Simulation summary

Crystal; System; Functional; Remark; Result
N at the coherent interface of Ir(111) with Ru(0001); one solute atom per 0.77 nm², matched at 1:1 surface cells, rotated by 0°, Ru strained by 0.5% and 0.5%; DFT-r2SCAN; "not checked against measurements; an idealized interface, with no sites tried inside the Ru; the conductor would break within itself first"; free-surface segregation energy from an interstitial site in bulk Ir (negative if bound) (solute on the Ru fracture surface) -4.10 eV
Ir (fcc) sigma-3 (112)[1-10] symmetric tilt grain boundary containing B; solute concentration at the boundary of 1 atom/0.72 nm²; DFT-r2SCAN; not checked against measurements; E(solute at its most stable site on either fracture surface) − E(solute on an interstitial site in bulk Ir) -2.08 eV